We ran PBE+D3(BJ) on GaSb3Te6 (Cm, no. 8) and found that its volume is 30.5 Å³/atom.